Calculated properties

crystal & symmetry & case & theory & remark & result \\
\hline
RuF₅* dissociation to RuF₄* + F* on F/Ru(0001) with an initial coverage of 11.8 F atoms/nm² & - & supercell area of 1.02 nm² & optB88-vdW//rev-vdW-DF2 & the same calculation in rev-vdW-DF2 missed its lab check on clean surfaces' barriers; the barrier may be too high, as the path starts above the reactants' lowest state & transition-state energy relative to the gas-phase reactant 0.51 eV; change in apparent activation energy relative to the clean surface, both measured from the gas phase 4.75 eV \\
a-InZnO (In:Zn = 2:1) & - & O atom (bonded to 1 In and 3 Zn at 1.96 to 2.12 Å) (the higher in coupling of 2 such), no defects, quench #7 & HSE06 on r2SCAN geometries & such values missed their lab check; a learned potential made the glass; the sign means little, as η is near 1 & ¹⁷O C_Q 2.56 MHz \\
hexagonal cobalt & P6$_{3}$/mmc & [10-10] tensile deformation with full transverse and shear relaxation & RPBE & past the first instability in PBEsol & Cauchy stress at 12.5% tensile strain 20.9 GPa; Cauchy stress at 15% tensile strain 22.4 GPa; Cauchy stress at 17.5% tensile strain 23.4 GPa; Cauchy stress at 20% tensile strain 24.2 GPa; Cauchy stress at 22.5% tensile strain 24.6 GPa; Cauchy stress at 25% tensile strain 24.7 GPa \\
cyclo[C(CH$_{3}$)(SiI$_{3}$)CHCHCHCH]* on ZrSi$_{2}$(021), Si termination, indexed with c < a < b & - & - & r2SCAN+rVV10//rev-vdW-DF2 & the same calculation in rev-vdW-DF2 missed its lab check on binding energies & harmonic Gibbs free energy of adsorption at 10 Pa and 200 °C 0.16 eV; harmonic Gibbs free energy of adsorption at 10 Pa and 300 °C 0.49 eV; harmonic Gibbs free energy of adsorption at 10 Pa and 400 °C 0.81 eV \\
the reaction Si3H8* → SiH3SiHSiH3* + H* on Si-terminated Mo3Si(110) precovered with 7.4 Br per nm² & - & 1.35 nm² cell & harmonic transition-state theory on RPBE//rev-vdW-DF2 & the layer rearranges into a higher form than its reference, and a lower one may exist; the saddle has no imaginary mode on a rigid slab & lg(k$_{rev}$/s⁻¹) at 300 °C, site-normalised, unit coverages 9.0 \\
Si-terminated fluorite CoSi2(111) / 7 atomic planes of N-terminated rock-salt TaN(111) / Si-terminated fluorite CoSi2(111) junction & - & layers given from bottom to top, coincidence supercell of 9:13:9 surface cells, strain ≤ 0.4%, close-packed directions rotated by 14° then 14° from one crystal to the next, both leads in the same orientation & r²SCAN & an idealized interface; a layer is distorted or partly rebuilt & net Bader charge on the lower CoSi$_{2}$ per unit interface area -1.2 e/nm²; net charge per unit area of the TaN from Bader analysis 2.0 e/nm²; net Bader charge per area of the upper CoSi$_{2}$ -0.8 e/nm² \\
ferroelectric Pca2_1 HfO$_{2}$(111) film sandwiched between Ru(0001) electrodes under short-circuit conditions & - & 6 cation planes thick, hcp Ru strained to fit the film, abrupt single-domain model, polarization counted from cubic fluorite, with 1/2 O added and 1/2 H added for each outermost cation at its top interface, polarized toward the top interface, at the interface that the polarization points toward & r2SCAN+rVV10 & not checked against measurements & maximum vertical offset Δz of the film's O from its outermost cations (positive toward the electrode) 2.01 Å \\
a-InZnO (In:Zn = 1:1) & - & In atom (bonded to 5 O; to 6 O without the defect; 2.06 Å from the defect) at an O vacancy (charge 0; the missing O was bonded to 2 In and 2 Zn; nearest metals Zn at 1.7 Å, In at 1.8 Å, In at 2.1 Å, Zn at 2.3 Å and Zn at 3.0 Å) & r²SCAN & not checked against measurements; a learned potential made the glass; with the core hole its sign may differ & In 1s BE shift (initial state only) vs. mean In BE of the defect-free film -0.01 eV; initial-state ΔBE(In 1s) vs. the same atom without the defect 0.39 eV \\